Simulation summary

r²SCAN gives Si substituting for O (SiO) in rhombohedral perovskite lanthanum aluminate a nearest-neighbour Si–Al distance, charge state -2 of 2.18 Å and a magnitude of the Si displacement from its lattice site for defect charge -2 of 0.04 Å.